amorphous HfO2 with 6.7 OH per nm², then with OH replaced by Cl at 3.3 per nm², recoil ejection of Hf from the surface, Hf pushed directly away from the surface along its normal, 5 Hf-O and 2 Hf-Cl bonds holding it, 3.39 Å beneath the uppermost atom, 1.19 nm² cell at 0 K
functional: HSE06 on r2SCAN geometries
remark: not checked against measurements; a learned potential made the glass
frozen-atom removal energy (to take neutral Hf far away with every atom frozen): 24.44 eV